Calculated properties

With r2SCAN on r2SCAN+rVV10 geometries, we obtain for a surface Hf atom (bonded to 6 O, and to O of the adsorbate; 1.4 Å below the adsorbate-free surface's top heavy atom; one of 3 alike) beside intact adsorbed dicobalt hexacarbonyl tert-butylacetylene on bare monoclinic HfO2(-111) (coverage 0.76 per nm²) (remark: at best metastable, as a reacted form is lower; less sure, as electrons probably drifted into a level that the hole pulls down) a Bader atomic charge q(Hf) in the core-hole final state, hole charge counted of 2.79 e. Calculations on a single Hf adatom on bare CoSi2(111), ending in a Si-Co-Si trilayer with rev-vdW-DF2 (remark: the same calculation in r2SCAN+rVV10 missed its lab check on barriers) yield a hopping diffusion barrier E_hop along the lowest-barrier direction of 1.494 eV. With DFT-r2SCAN, we obtain for a Zn atom (with a share of the trapped electrons; neighbours O at 1.99, 1.99 and 2.10 Å; nearest metal In at 2.63 Å; 2.35 Å from the defect) at interstitial H (charge -1; as a hydroxyl; nearest metals Zn at 2.3 Å, Zn at 2.7 Å, Zn at 2.7 Å, Ga at 2.8 Å and In at 2.8 Å) in amorphous 1:1:4 indium-gallium-zinc oxide (remark: a learned potential made the glass; metals trap two of the electrons, and in HSE06 such forms are almost never as stable as charge +1; includes a lasting rearrangement of the glass) a defect-induced increase in the s-electron population of the atom's sphere of 0.09. With r2SCAN+rVV10, we obtain for Fe_3 cluster supported on a MoSe2 monolayer (non-reacted adsorption configuration) (remark: this method missed its lab check; rests on an intact structure that is metastable against reacting with the surface; the flat form isn't level) an energy of the non-flat (heaped or upright) geometry referenced to the flat-lying geometry of -0.04 eV. With ωB97M-V/SMD//B3LYP-D4, we obtain for the aqueous etch step in which water breaks the Si-H bond of SiGe (modeled as the cluster SiH(GeH3)(OH)-H) (3 additional explicit water molecules, pure water, associative mechanism) (remark: this method missed its lab check) a gas-phase electronic component of the free-energy barrier at 25 °C of 52.9 kJ/mol, a contribution of implicit solvation to the free energy of activation at 25 °C of 10.9 kJ/mol, a ZPE part of the Gibbs barrier (25 °C) of -0.6 kJ/mol, a thermal enthalpy part of the Gibbs energy barrier at 25 °C of -3.9 kJ/mol and a −TΔ‡S (25 °C) of 48.8 kJ/mol. Calculations on the gas-phase reaction Ti(hmds)(OMe)3 → Ti(OMe)3 + hmds (hmds: bis(trimethylsilyl)amido) with a collision-limit estimate on ωB97M-V//PBE0-D3(BJ) (remark: not checked against measurements; unsure, as CCSD(T) disagrees) yield an upper-bound log10 k(p→∞) at 200 °C, with k in s⁻¹ of -17.9, an upper-bound log10 k(p→∞) at 300 °C, with k in s⁻¹ of -10.9 and an upper-bound log10 k(p→∞) at 400 °C, with k in s⁻¹ of -6.0. Calculations on the HF2⁻/NH4⁺-driven aqueous cleavage of the Si-O bond in the SiO_xN_y model cluster Si(NH2)2(OH)-OSiH3 (associative reaction path, 1 M etchant as a preformed complex, 3 added explicit waters) with ωB97M-V/SMD//B3LYP-D4 (remark: this method missed its lab check; probably overstates the barrier, as another protonated group would leave first) yield a gas-phase electronic component of the free-energy barrier at 25 °C of 83.0 kJ/mol, a contribution of implicit solvation to the free energy of activation at 25 °C of 1.9 kJ/mol, a ZPE part of the Gibbs barrier (25 °C) of -0.9 kJ/mol, a thermal enthalpy part of the Gibbs energy barrier at 25 °C of -4.6 kJ/mol and a −TΔ‡S (25 °C) of 9.8 kJ/mol. Calculations on the 12 In atoms in amorphous 1:3:2 indium-gallium-zinc oxide (pristine, quenched model 8) with r2SCAN with semicore states (remark: such values missed their lab check, which had only other elements; a learned potential made the glass) yield an absolute indium-115 quadrupolar coupling C_Q averaged over all indium atoms of 226 MHz, a mean absolute ¹¹⁵In quadrupolar coupling constant C_Q over the 4 sites coordinated by 5 O atoms of 251 MHz and a mean absolute ¹¹⁵In quadrupolar coupling constant C_Q over the 8 sites coordinated by 6 O atoms of 213 MHz. Calculations on the reaction Si-H* + BCl3 → Si-Cl* + BHCl2 (ligand's swap with surface hydrogen) on Si(100)-(2×1):H (one H per dimer atom) (1.18 nm² surface cell) with transition-state theory on HSE06-D3(BJ)//r2SCAN+rVV10 (remark: not checked against measurements) yield a log10(r/s⁻¹) per free site from the gas at 1 Torr and 100 °C of -2.7, a log10(r/s⁻¹) per free site from the gas at 1 Torr and 200 °C of -1.8, a log10(r/s⁻¹) per free site from the gas at 1 Torr and 300 °C of -1.2, a log10(r/s⁻¹) per free site from the gas at 1 Torr and 400 °C of -0.8, a log10(kf/s⁻¹) at 100 °C starting from the adsorbed pre-reaction complex of 3.6 and a log10(kf/s⁻¹) at 200 °C starting from the adsorbed pre-reaction complex of 5.3. With r2SCAN+rVV10, we obtain for a free-standing (101) slab of monoclinic (P21/c) Hf0.5Zr0.5O2 with 8 cation layers (alternating Hf/Zr layers, coverage of 2 H2O per 41 Å² surface cell on each side) (remark: the same calculation in HSE06 missed its lab check; sensitive to the arrangement of H; the k-mesh can miss a band edge) an ionisation potential from the bulk valence band maximum averaged over the two faces of 7.11 eV. Calculations on the loss of one H atom from adsorbed HCOOH to the Ru(10-15) surface, leaving COOH* and H*, at a CO precoverage of 8.9 per nm² (1.35 nm² surface supercell) with harmonic transition-state theory on RPBE//rev-vdW-DF2 (remark: the layer rearranges into a higher form than its reference, and a lower one may exist; the barrier may be too high, as the path starts above the reactants' lowest state; the search may have missed a lower arrangement of the layer) yield a 300 °C reverse rate constant per site at unit coverages, log10(k/s⁻¹) of 6.9. With DD-PBE0 on HSE06 geometries, we obtain for a substitutional cobalt impurity at the hafnium site in zircon-type HfSiO4 (charge +1, spin 3, about C1 symmetry, nucleus: O with 1 Si at 1.63 Å, 1 Co at 1.97 Å and 1 Hf at 2.25 Å, 1.97 Å from the atom with the most spin) (remark: a lower, rearranged state exists; the ground state is unsure) a ¹⁷O A_iso of -12.8 MHz, an axial component of the ¹⁷O hyperfine tensor, (A∥ − A_iso)/2 of 1.97 MHz and a Voronoi spin population of the atom of 0.117 electrons.